Calculated properties

zirconium disulfide (space group P-3m1, trigonal), 1T, tensile strain along [0001] with all other stresses allowed to relax by r²SCAN+rVV10 → gap between the layers (at 0% tensile strain) 2.973 Å, gap between the layers (at 1% tensile strain) 3.028 Å, gap between the layers (at 2.5% tensile strain) 3.110 Å, gap between the layers (at 5% tensile strain) 3.251 Å, gap between the layers (at 7.5% tensile strain) 3.394 Å, gap between the layers (at 8.8% tensile strain) 3.467 Å
boron nitride (space group P63/mmc, hexagonal), layered hexagonal, shear on the (10-10) plane toward [-12-10], all other stress components held at zero by r²SCAN+rVV10 (remark: past the first instability in r2SCAN+rVV10) → gap between the layers (at 3.5% shear strain) 3.262 Å, gap between the layers (at 7% shear strain) 3.258 Å, gap between the layers (at 10.5% shear strain) 3.248 Å, gap between the layers (at 14% shear strain) 3.240 Å, gap between the layers (at 17.5% shear strain) 3.231 Å, gap between the layers (at 21% shear strain) 3.218 Å
Sb2Te3 (space group R-3m), tetradymite structure, in tension along [0001], other stresses relaxed by r²SCAN+rVV10 → gap between the layers (at 0% tensile strain) 2.976 Å, gap between the layers (at 1% tensile strain) 3.052 Å, gap between the layers (at 2.5% tensile strain) 3.172 Å, gap between the layers (at 5% tensile strain) 3.385 Å, gap between the layers (at 7.5% tensile strain) 3.617 Å, gap between the layers (at 8.8% tensile strain) 3.737 Å
tungsten diselenide (space group P63/mmc, hexagonal), polytype 2H, tensile axis [0001], other σ_ij = 0 by r²SCAN+rVV10 → gap between the layers (at 0% tensile strain) 3.254 Å, gap between the layers (at 1% tensile strain) 3.316 Å, gap between the layers (at 2.5% tensile strain) 3.412 Å, gap between the layers (at 5% tensile strain) 3.573 Å, gap between the layers (at 7.5% tensile strain) 3.736 Å, gap between the layers (at 8.8% tensile strain) 3.818 Å